Calculated properties

monoclinic HfO2 [P21/c], C on O's site next to W on Hf's site, charge 0, at a 3-fold site of O, C1 symmetry; DFT-r2SCAN; bond length r(C–W) in the defect centre 1.772 angstrom; net μ$_{spin}$ 0 μ_B